DFT results

compound	symmetry	case	functional	calculated E_gap [eV]
Ga3In4P2As5	R3m	-	HSE12+SOC	0.57
CdHg2ZnTe4	R3m	-	PBE0	1.16
NaLi3B2F10	C2/m	+1% biaxial strain in the (001) plane	GW (G0W0@HSE06)	12.53
LaTiPt2Zn	I-4m2	-	HSE06	0.00